Computed values

Calculations on ordered Mg₀.₅Cd₀.₅ZnSiO₄ [Pm] with HSEsol (remark: doubtful: it includes the strain energy of another functional's geometry) yield a mixing energy relative to CdZnSiO₄ and MgZnSiO₄ in the P2/m structure of 8.152 meV per atom.